Compound & Symmetry & Case & Theory & Remark & ²⁷Al Fermi contact coupling A_iso [MHz] & ²⁷Al anisotropic hyperfine constant b (A∥ = a + 2b) [MHz] \\
\hline
wurtzite aluminum nitride & P6₃mc, #186 & C–Zr defect pair (C_N–Zr_Al), charge -1, spin 1/2, about Cs symmetry, nucleus: Al with 1 C at 1.91 Å and 3 N at 1.91 to 1.93 Å, 3.29 Å from the atom with the most spin & PBEsol on HSE06 geometries & rough, as it's sensitive to the k-mesh; the isotropic part lacks core polarization & 16.8 & 1.82 \\